{"compound": "LaYCu4Sn4", "space_group": "No. 99", "system": "119Sn Mössbauer spectroscopy", "method": "r2SCAN meta-GGA", "average isomer shift relative to CaSnO3 or SnO2 [mm/s]": 1.80}
{"compound": "SrCa2Sn4", "space_group": "No. 15", "system": "119Sn Mössbauer spectroscopy", "method": "r2SCAN meta-GGA", "average isomer shift relative to CaSnO3 or SnO2 [mm/s]": 2.14}
{"compound": "Ca3Ga2Sn4", "space_group": "No. 12", "system": "119Sn Mössbauer spectroscopy", "method": "r2SCAN meta-GGA", "average isomer shift relative to CaSnO3 or SnO2 [mm/s]": 2.05}
{"compound": "Ca2NiRuSn4", "space_group": "No. 38", "system": "119Sn Mössbauer spectroscopy", "method": "r2SCAN meta-GGA", "average isomer shift relative to CaSnO3 or SnO2 [mm/s]": 1.87}
{"compound": "CaMg5Sn6", "space_group": "No. 71", "system": "119Sn Mössbauer spectroscopy", "method": "r2SCAN meta-GGA", "average isomer shift relative to CaSnO3 or SnO2 [mm/s]": 2.42}
{"compound": "ordered SnSb0.5As0.5", "space_group": "No. 160", "system": "119Sn Mössbauer spectroscopy", "method": "r2SCAN+rVV10", "average isomer shift relative to CaSnO3 or SnO2 [mm/s]": 2.60}
{"compound": "ordered Ba0.5Sr0.5PtSn2", "space_group": "No. 38", "system": "119Sn Mössbauer spectroscopy", "method": "r2SCAN meta-GGA", "average isomer shift relative to CaSnO3 or SnO2 [mm/s]": 2.06}
{"compound": "ScNiSn3", "space_group": "No. 65", "system": "119Sn Mössbauer spectroscopy", "method": "r2SCAN meta-GGA", "average isomer shift relative to CaSnO3 or SnO2 [mm/s]": 1.84}
{"compound": "LuMn6Sn6", "space_group": "No. 191", "system": "119Sn Mössbauer spectroscopy", "method": "r2SCAN meta-GGA", "average isomer shift relative to CaSnO3 or SnO2 [mm/s]": 1.89}
{"compound": "Ti5NiSn2", "space_group": "No. 6", "system": "119Sn Mössbauer spectroscopy", "method": "r2SCAN meta-GGA", "average isomer shift relative to CaSnO3 or SnO2 [mm/s]": 1.56}
{"compound": "ScZr4Pt5Sn5", "space_group": "No. 160", "system": "119Sn Mössbauer spectroscopy", "method": "r2SCAN meta-GGA", "average isomer shift relative to CaSnO3 or SnO2 [mm/s]": 1.51}
{"compound": "Ru2Sn3", "space_group": "Pcca", "system": "119Sn Mössbauer spectrum", "method": "r2SCAN meta-GGA", "average isomer shift relative to CaSnO3 or SnO2 [mm/s]": 1.92}
{"compound": "Sn4AsTeSe2", "space_group": "No. 10", "system": "119Sn Mössbauer spectroscopy", "method": "r2SCAN+rVV10", "average isomer shift relative to CaSnO3 or SnO2 [mm/s]": 3.27}
{"compound": "La4AlSn8", "space_group": "No. 25", "system": "119Sn Mössbauer spectroscopy", "method": "r2SCAN meta-GGA", "average isomer shift relative to CaSnO3 or SnO2 [mm/s]": 2.21}
{"compound": "K5GaSn2", "space_group": "P21/m", "system": "119Sn Mössbauer spectrum", "method": "r2SCAN meta-GGA", "average isomer shift relative to CaSnO3 or SnO2 [mm/s]": 2.06}
{"compound": "Sr2Au5Sn3", "space_group": "Ibam", "system": "119Sn Mössbauer spectrum", "method": "r2SCAN meta-GGA", "average isomer shift relative to CaSnO3 or SnO2 [mm/s]": 1.89}
{"compound": "Y6Sn5", "space_group": "Ibam", "system": "119Sn Mössbauer spectrum", "method": "r2SCAN meta-GGA", "average isomer shift relative to CaSnO3 or SnO2 [mm/s]": 1.91}
{"compound": "Sc2CuAuSn2", "space_group": "No. 6", "system": "119Sn Mössbauer spectroscopy", "method": "r2SCAN meta-GGA", "average isomer shift relative to CaSnO3 or SnO2 [mm/s]": 1.62}
{"compound": "YIn2Sn2", "space_group": "No. 63", "system": "119Sn Mössbauer spectroscopy", "method": "r2SCAN meta-GGA", "average isomer shift relative to CaSnO3 or SnO2 [mm/s]": 2.31}
{"compound": "In7Sn3", "space_group": "No. 12", "system": "119Sn Mössbauer spectroscopy", "method": "r2SCAN meta-GGA", "average isomer shift relative to CaSnO3 or SnO2 [mm/s]": 2.52}
{"compound": "CaNi5Sn3", "space_group": "Cmcm", "system": "119Sn Mössbauer spectrum", "method": "r2SCAN meta-GGA", "average isomer shift relative to CaSnO3 or SnO2 [mm/s]": 1.71}
{"compound": "LaIr2Sn2", "space_group": "No. 11", "system": "119Sn Mössbauer spectroscopy", "method": "r2SCAN meta-GGA", "average isomer shift relative to CaSnO3 or SnO2 [mm/s]": 1.59}
{"compound": "La2Ni3Sn5", "space_group": "No. 72", "system": "119Sn Mössbauer spectroscopy", "method": "r2SCAN meta-GGA", "average isomer shift relative to CaSnO3 or SnO2 [mm/s]": 1.87}
{"compound": "Sr2Ag3GaSn4", "space_group": "No. 115", "system": "119Sn Mössbauer spectroscopy", "method": "r2SCAN meta-GGA", "average isomer shift relative to CaSnO3 or SnO2 [mm/s]": 2.03}
{"compound": "Ba2IrPd3Sn4", "space_group": "No. 115", "system": "119Sn Mössbauer spectroscopy", "method": "r2SCAN meta-GGA", "average isomer shift relative to CaSnO3 or SnO2 [mm/s]": 1.90}
{"compound": "AuSn5", "space_group": "Cmmm", "system": "119Sn Mössbauer spectrum", "method": "r2SCAN meta-GGA", "average isomer shift relative to CaSnO3 or SnO2 [mm/s]": 2.87}
{"compound": "Ca3Au2Sn3", "space_group": "No. 63", "system": "119Sn Mössbauer spectroscopy", "method": "r2SCAN meta-GGA", "average isomer shift relative to CaSnO3 or SnO2 [mm/s]": 1.92}
{"compound": "C16H8O9Sn3", "space_group": "No. 2", "system": "119Sn Mössbauer spectroscopy", "method": "r2SCAN+rVV10", "average isomer shift relative to CaSnO3 or SnO2 [mm/s]": 3.26}
{"compound": "LiTlSn2I6", "space_group": "No. 146", "system": "119Sn Mössbauer spectroscopy", "method": "r2SCAN+rVV10", "average isomer shift relative to CaSnO3 or SnO2 [mm/s]": 3.94}
{"compound": "ErMnSn2", "space_group": "No. 55", "system": "119Sn Mössbauer spectroscopy", "method": "r2SCAN meta-GGA", "average isomer shift relative to CaSnO3 or SnO2 [mm/s]": 1.96}
{"compound": "SrCuSn3", "space_group": "No. 107", "system": "119Sn Mössbauer spectroscopy", "method": "r2SCAN meta-GGA", "average isomer shift relative to CaSnO3 or SnO2 [mm/s]": 2.26}
{"compound": "Sc2Nb4Sn3C3", "space_group": "No. 15", "system": "119Sn Mössbauer spectroscopy", "method": "r2SCAN meta-GGA", "average isomer shift relative to CaSnO3 or SnO2 [mm/s]": 2.03}